First-principles data

hydroxylated (001) face of monoclinic-phase ZrO2 bearing 7.5 bridging OH groups per square nanometer, surface Zr atom (bonded to 6 O; 1.2 Å below the surface's top heavy atom; one of 4 alike) by HSE06 ΔSCF on r2SCAN+rVV10 geometries (remark: its lab check passed, but had no case like this; its calibration, in a metal, may not carry over; less sure for a transition metal in a compound) => Zr 3d5/2 BE (vs. E_vac, one-point calibration to experiment) 186.63 eV